| compound | symmetry | functional | magnetic moment [μB/atom] |
|---|---|---|---|
| Ba3Cu2O4Cl2 | Pmma, orthorhombic | r²SCAN+U | 0.0 |
| Na3La2PuTe6 | C2/m, monoclinic | r²SCAN+rVV10 | 0.0 |
| Li2NiW2O8 | P-1, triclinic | r²SCAN+U | 0.0 |
| K2TcI4Br2 | C2/m, monoclinic | r²SCAN+rVV10 | 0.0 |
| Rb2LiVI6 | C2/m, monoclinic | r²SCAN+U+rVV10 | 0.0 |
| Ag3F4 | I4/mmm, tetragonal | r²SCAN | 0.1 |
| Zr5FeZn4 | P4/mmm, tetragonal | r²SCAN | 0.0 |
| Co2ZnGe2 | Pmmn, orthorhombic | r²SCAN | 0.0 |
| Na2PbCoO4 | I-4, tetragonal | r²SCAN+U | 0.4 |
| HgV4Cl8 | C2/m, monoclinic | r²SCAN+U | 0.0 |
| CuMg2Co3O8 | R3m, rhombohedral | r²SCAN+U | 0.1 |
| RaAm2Si2S8 | Cc, monoclinic | r²SCAN+rVV10 | 0.9 |
| Pt2VSe3 | P21/m | r²SCAN+rVV10 | 0.0 |
| Cu6MnTaS8 | P-4m2, tetragonal | r²SCAN | 0.0 |
| La8RhSb2 | C2/m, monoclinic | r²SCAN | 0.0 |
| Li5FeF8 | Cmmm | r²SCAN+U | 0.0 |
| Mn3Ni7Ge2 | I4/mmm | r²SCAN | 1.3 |
| Li2PbNpBr8 | P-1, triclinic | r²SCAN+U | 0.2 |
| YTiCo | P4/nmm, tetragonal | r²SCAN | 0.0 |
| CuMnSb2Se5 | Cmc21, orthorhombic | r²SCAN+rVV10 | 0.4 |
| Y6RhBr10 | P-1, triclinic | r²SCAN+rVV10 | 0.1 |
| Li3Tl2NiO6 | C2/m, monoclinic | r²SCAN+U | 0.0 |
| CsCeTeSe | P-3m1, trigonal | r²SCAN+rVV10 | 0.0 |
| FeIr4Al3 | P4/mmm, tetragonal | r²SCAN | 0.6 |
| TiMoCo6 | Pmm2, orthorhombic | r²SCAN | 0.0 |
| Sc7Al | Fm-3m, cubic | r²SCAN | 0.0 |
| Ti12CuIn3 | P4/mmm, tetragonal | r²SCAN | 0.2 |
| Ba10MgMn6O24F2 | P1, triclinic | r²SCAN+U | 0.3 |
| Sc6Ni7Al16 | Fm-3m | r²SCAN | 0.1 |
| BaZnVF7 | P21/c, monoclinic | r²SCAN+U | 0.2 |
| CoSbSe | P2/m, monoclinic | r²SCAN | 0.1 |
| TlCu(SO4)2 | P-3, trigonal | r²SCAN+U | 0.2 |